HSE06 on r²SCAN+rVV10 geometries gives a Pca2_1 Hf0.5Zr0.5O2 (010) slab in vacuum (6 cation layers) (polar axis [001], Hf planes alternating with Zr planes, NH-for-O substitution at a coverage of 2 per 27 Å² on each surface) (remark: not checked against measurements; the bare film is only metastable; sensitive to the arrangement of H) an ionisation potential shift relative to the clean slab (measured from the bulk valence band maximum, averaged over the two faces) of -1.59 eV.
r²SCAN+rVV10 gives an unsupported 6-cation-layer ZrO2 (100) slab cleaved from the centrosymmetric orthorhombic Pbcn phase (top and bottom surfaces each with 1 O swapped for as many NH per 29 Å², Miller indices of the 5.0 × 5.6 × 5.2 Å cell) (remark: not checked against measurements; the Pbcn crystal isn't quite a minimum; the bare film is only metastable; it may have no barrier to the lower form; sensitive to the arrangement of H; only metastable) an ionisation potential shift relative to the clean slab (measured from the bulk valence band maximum, averaged over the two faces) of -1.18 eV.